{"compound": "Zr3Pt", "space_group": "Pm-3n", "method": "r2SCAN-L", "V/N [Å³/atom]": 20}
{"compound": "WMo2Ru3", "space_group": "P-6m2", "system": "(11-20) surface, 8.2 Å film", "method": "r²SCAN", "average nearest-neighbour interatomic distance [angstrom]": 2.576, "z_max − z_min of the slab's atomic positions [angstrom]": 6.639, "shortest interatomic distance [angstrom]": 2.521}
{"compound": "Li4SeO5", "space_group": "C2/c", "system": "(001) surface, 15.5 Å film", "method": "HSE", "theoretical Eg (direct) [eV]": 5.048}
{"compound": "Pd5Te", "space_group": "Cmmm", "method": "MACE-MPA-0 (machine-learned potential)", "B0 [GPa]": 139}